With DFT-r2SCAN, we obtain for SrAgSn (P63/mmc) a total magnetic moment per atom of 0.17 Bohr magnetons per atom.

Calculations on KAcSn2O6 (I-42m) with DFT-r2SCAN yield a total magnetic moment per atom of 0.00 Bohr magnetons per atom.